DFT results

DFT-HSE06 gives La2AgPdO6 (space group P-1) a calculated band gap of 1.02 eV.